Simulation summary

r²SCAN gives ZrSi2 in Cmcm (C49-type, c < a < b, uniaxial tensile stress along [001], other stress components zero) (remark: past the first instability in r2SCAN) a shortest Si-Si distance (among the unstrained crystal's neighbours, at the highest stress) of 2.69 Å, a longest Si-Si distance (among the unstrained crystal's neighbours, at the highest stress) of 2.89 Å, a shortest Zr-Si distance (among the unstrained crystal's neighbours, at the highest stress) of 2.78 Å and a longest Zr-Si distance (among the unstrained crystal's neighbours, at the highest stress) of 3.05 Å.